Calculated properties

Compound	Symmetry	System	Functional	Remark	E$_{form}$ [eV]
B$_{4}$MgSc	Pmmm	neutral Mg monovacancy, 24-atom cell, chemical potentials of the pure elements	PBE	doubtful: it includes the strain energy of another functional's geometry	2.63
AgMg	R$\bar{3}$m	neutral Ag-on-Mg antisite, supercell of 32 atoms, under magnesium-rich conditions	PET-OMAD-S (machine-learned potential)	-	0.11
ordered Sn$_{0.2}$Si$_{0.8}$C	R3m	neutral Sn monovacancy, 40-atom cell, chemical potentials of the pure elements	PBE	-	3.69
ordered Ge$_{0.5}$Si$_{0.5}$O$_{2}$	Pc	neutral O monovacancy (site 4 of 4), 24-atom cell, chemical potentials of the pure elements	PBE+D3(BJ)	doubtful: it includes the strain energy of another functional's geometry	3.75
CGeSi$_{2}$	Cm	neutral Ge monovacancy (site 3 of 3), 36-atom cell, chemical potentials of the pure elements	PBE+D3(BJ)	doubtful: it includes the strain energy of another functional's geometry	0.74
beta-N$_{4}$Si$_{3}$	P6$_{3}$/m	neutral Si monovacancy, supercell of 28 atoms, under nitrogen-rich conditions	MACE-MPA-0 (machine-learned potential)	-	8.89
InGa2P3	P3m1	neutral H interstitial, 24-atom cell, from the pure elements	SevenNet-0 (machine-learned potential)	-	0.71
O$_{6}$Pb$_{2}$TiZr	Pm	neutral H interstitial, 30-atom cell, chemical potentials of the pure elements	LDA	doubtful: it includes the strain energy of another functional's geometry	0.56
ordered Ta$_{0.75}$Nb$_{0.25}$C	R$\bar{3}$m	neutral Ta monovacancy (site 1 of 2), 32-atom cell, chemical potentials of the pure elements	PET-OMAD-S (machine-learned potential)	-	4.52
CN$_{3}$Ti$_{4}$	P$\bar{3}$m1	neutral C monovacancy, 32-atom cell, chemical potentials of the pure elements	PET-OMat-S (machine-learned potential)	-	1.88
ordered Ge$_{2.5}$Si$_{0.5}$N$_{4}$	I$\bar{4}$	neutral Ge monovacancy (site 1 of 2), 28-atom cell, chemical potentials of the pure elements	PET-OMat-S (machine-learned potential)	-	7.65
Li3AlGa2S3Se3	Cm	neutral Al interstitial, 36-atom cell, from the pure elements	rev-vdW-DF2	doubtful: it includes the strain energy of another functional's geometry	0.45
PtSe$_{4}$Ti	P$\bar{3}$m1	neutral Ti monovacancy, 24-atom cell, chemical potentials of the pure elements	SCAN	doubtful: it includes the strain energy of another functional's geometry	5.62
HLuS	P4/nmm	neutral H monovacancy, 24-atom cell, chemical potentials of the pure elements	WC	doubtful: it includes the strain energy of another functional's geometry	1.38
AsBaFZn	P4/nmm	neutral As monovacancy, 32-atom cell, chemical potentials of the pure elements	r2SCAN+D4	doubtful: it includes the strain energy of another functional's geometry	3.06
CdH$_{2}$O$_{2}$	-	neutral O monovacancy in a sheet, 35-atom cell, chemical potentials of the pure elements	MACE-MPA-0 (machine-learned potential)	-	3.62